| Crystal | Symmetry | Method | Result |
|---|---|---|---|
| ZnPt(CN)6 | Fm-3m | r²SCAN | elastic shear modulus 12.7 GPa; E-modulus 35.6 GPa; ν 0.40; ρ 2.34 g/cm3; bulk modulus −V(∂P/∂V) 58.1 GPa; elastic anisotropy index Aᵁ 4.8 |
| tetragonal AgGa8Al5 | I-4 | r²SCAN | ΔHf 0.12 eV per atom |
| HfZr6Zn5 | Immm | r²SCAN | average Bader charge of Hf 0.09 e; average Bader charge of Zr 0.90 e; average Bader charge of Zn -1.10 e |
| CdI3 | C2 | r2SCAN+rVV10 | band gap pressure coefficient -140 meV/GPa; calculated dE_g/d ln V 1.33 eV; calculated change in the smallest direct energy gap per unit volumetric strain 2.40 eV; bulk modulus −V(∂P/∂V) 9.5 GPa |